Simulation summary

Bi2CuFeO6 in R3 | r2SCAN+U (remark: without scattering by spins) | lattice thermal conductivity along a at 300 K by the Boltzmann equation in r2SCAN+U: 3.95 W/(m K) | lattice thermal conductivity along b at 300 K by the Boltzmann equation in r2SCAN+U: 3.95 W/(m K) | lattice thermal conductivity along c at 300 K by the Boltzmann equation in r2SCAN+U: 3.21 W/(m K) | lattice thermal conductivity in its best direction at 300 K by the Boltzmann equation in r2SCAN+U: 3.95 W/(m K) | mean lattice thermal conductivity with one isotope of each element at 300 K by the Boltzmann equation in r2SCAN+U: 3.70 W/(m K)
Sr2CoTeO6 in P21/c | r2SCAN+U (remark: without scattering by spins) | lattice thermal conductivity along a at 300 K by the Boltzmann equation in r2SCAN+U: 2.79 W/(m K) | lattice thermal conductivity along b at 300 K by the Boltzmann equation in r2SCAN+U: 2.68 W/(m K) | lattice thermal conductivity along c at 300 K by the Boltzmann equation in r2SCAN+U: 2.66 W/(m K) | lattice thermal conductivity in its best direction at 300 K by the Boltzmann equation in r2SCAN+U: 2.81 W/(m K) | mean lattice thermal conductivity with one isotope of each element at 300 K by the Boltzmann equation in r2SCAN+U: 2.65 W/(m K)